r2SCAN meta-GGA gives Cu substituting for Mg (site 1 of 2) in Mg2Cd3S5 (space group R3m) (1 in 8) a total spin magnetic moment of the cell of 1 μ_B and a largest single-site spin moment (m_max) of 0.458 μ_B. r2SCAN+rVV10 predicts that In substituting for Pb in CsNaPbF6 (space group P312) (25% In) has a total spin magnetic moment of the cell of 1 μ_B and a largest single-site spin moment (m_max) of 0.155 μ_B. r2SCAN meta-GGA gives Ir substituting for Cu in spinel GeCu2O4 (space group I41/amd) (1 in 8) a total spin magnetic moment of the cell of 0.000 μ_B and a largest single-site spin moment (m_max) of 0.684 μ_B. r2SCAN+rVV10 gives a Pb dopant on a Ga site (Pb_{Ga}) (site 2 of 2) in CaGa4O7 (space group No. 15) (substituted fraction x = 1/8) a total spin magnetic moment of the cell of 1 μ_B and a largest single-site spin moment (m_max) of 0.212 μ_B. r2SCAN meta-GGA gives a neutral Y monovacancy (V_{Y}) (14-fold site) in yttrium monoxide (space group No. 166) (28-atom host supercell) a total spin magnetic moment of the cell of 1 μ_B and a largest single-site spin moment (m_max) of 0.027 μ_B. OFR2 gives a Mn dopant on an In site (Mn_{In}) in indium nitride (6.25% Mn substitution) a total spin magnetic moment of the cell of 3.927 μ_B and a largest single-site spin moment (m_max) of 3.433 μ_B. r2SCAN meta-GGA gives neutral Ca on the Pt site (Ca_{Pt}) in CaNiPt3O8 (space group No. 166) (26-atom host supercell) a total spin magnetic moment of the cell of 4 μ_B and a largest single-site spin moment (m_max) of 1.700 μ_B. DFT (PBEsol) gives a Re dopant on a Ta site (Re_{Ta}) in CsB2TaO6 (space group No. 31) (substituted fraction x = 1/4) a total spin magnetic moment of the cell of 2 μ_B and a largest single-site spin moment (m_max) of 0.911 μ_B. DFT (PBEsol) gives Cu substituting for Zn (site 3 of 3) in MgZn3Se3Te (space group R3m) (1 in 12) (remark: doubtful: the moment doesn't fit the electron count, so bands are partly filled on this k-mesh) a total spin magnetic moment of the cell of 0.556 μ_B and a largest single-site spin moment (m_max) of 0.114 μ_B. PBEsol+D3 predicts that a Bi dopant on a Ge site (Bi_{Ge}) in germanium disulfide (space group No. 137) (substituted fraction x = 1/8) (remark: doubtful) has a total spin magnetic moment of the cell of 0.227 μ_B and a largest single-site spin moment (m_max) of 0.027 μ_B. DFT (PBEsol) gives a Ti dopant on a vanadium site (Ti_{V}) in Cs2AgVS4 (space group No. 70) (substituted fraction x = 1/4) (remark: doubtful) a total spin magnetic moment of the cell of 0.913 μ_B. MN15-L predicts that a Cd dopant on a La site (Cd_{La}) in lanthanum(III) tungstate (space group No. 15) (substituted fraction x = 1/4) has a total spin magnetic moment of the cell of 1 μ_B and a largest single-site spin moment (m_max) of 0.617 μ_B.